DFT results

BiUVO6 (bismuth uranium vanadium oxide) in P-31c / r²SCAN+U / net magnetic moment: 0.00 μB per atom
Cu2FeSe4 in Imma / r²SCAN / net magnetic moment: 0.00 μB per atom
intermetallic Zr4TiIn3 in I4/mmm / r²SCAN / net magnetic moment: 0.00 μB per atom
Zr2FeP2 (zirconium iron phosphide) in C2/m / r²SCAN / net magnetic moment: 0.00 μB per atom
Rb2NbCl6 (rubidium niobium chloride) in Fm-3m / r²SCAN+rVV10 / net magnetic moment: 0.11 μB per atom
Cs3AgF5 (cesium silver fluoride) in P4/mbm / r²SCAN / net magnetic moment: 0.11 μB per atom
Ba3Co3(TeO6)(PO4)2 in P321 / r²SCAN+U / net magnetic moment: 0.00 μB per atom
intermetallic V2Ir2Pd in P4/mbm / r²SCAN / net magnetic moment: 0.00 μB per atom
CsNpSF2 in Cmcm / r²SCAN / net magnetic moment: 0.80 μB per atom
CaCe2I6 (calcium cerium iodide) in C2/m / r²SCAN+rVV10 / net magnetic moment: 0.00 μB per atom
V6CrSi (vanadium chromium silicide) in Pm-3 / r²SCAN / net magnetic moment: 0.02 μB per atom
Li2Sc2NpS6 in C2/m / r²SCAN / net magnetic moment: 0.00 μB per atom
TlMnFeS3 (thallium manganese iron sulfide) in P-1 / r²SCAN / net magnetic moment: 0.00 μB per atom
GdInTeSe in R3m / r²SCAN+rVV10 / net magnetic moment: 0.00 μB per atom
intermetallic VPd12Sn3 in P4/mmm / r²SCAN / net magnetic moment: 0.00 μB per atom
Rb2PaSnTe4 (rubidium protactinium tin telluride) in P2/m / r²SCAN+rVV10 / net magnetic moment: 0.12 μB per atom